formula & symmetry & case & method & remark & surface energy [J/m²] \\
\hline
CeMg2Rh & Cmcm & (113) surface & r²SCAN & - & 1.17 \\
BeCa$_{8}$O$_{16}$Zn$_{7}$ (100) surface & Cm, no. 8 & - & r²SCAN & - & 1.11 \\
AlBiO$_{3}$ (100) surface & Pcca, no. 54 & - & r²SCAN & - & 0.60 \\
HgMg$_{3}$Te$_{4}$ (100) surface & P$\bar{4}$3m, no. 215 & - & r²SCAN & - & 0.35 \\
AlBe$_{3}$Ta$_{2}$ (10$\bar{1}$3) surface & P6$_{3}$/mmc, no. 194 & - & r²SCAN & - & 2.77 \\
NaGaSiO4 & P63 & (11-20) surface & r²SCAN & perhaps lowered by a distortion & 1.23 \\
Ir$_{6}$MoTi (331) surface & Fm$\bar{3}$m, no. 225 & - & r²SCAN & - & 3.14 \\
CaHo$_{2}$Se$_{2}$Te$_{2}$ (001) surface & P2/m, no. 10 & - & r2SCAN+rVV10 & - & 0.57 \\
LiIn & Fd-3m & (111) surface & PBEsol & - & 0.53 \\
CdIn4P4Se & R3m & (11-23) surface & r²SCAN & may be polar & 0.79 \\
C$_{3}$HfNb$_{2}$ (130) surface & Immm, no. 71 & - & r²SCAN & - & 1.66 \\
FeNb$_{6}$Rh (100) surface & Pm$\bar{3}$, no. 200 & - & r²SCAN & - & 2.60 \\
BReTi (111) surface & Cmcm, no. 63 & - & r²SCAN & - & 3.22 \\
O$_{6}$Ru$_{2}$Y (10$\bar{1}$1) surface & P$\bar{3}$1m, no. 162 & - & r²SCAN & - & 1.13 \\
In$_{2}$ScSn (212) surface & P4/mmm, no. 123 & - & r²SCAN & - & 0.58 \\
CaCd$_{8}$Mg$_{15}$Se$_{16}$Te$_{8}$ (11$\bar{1}$) surface & P1, no. 1 & - & r²SCAN & - & 0.38 \\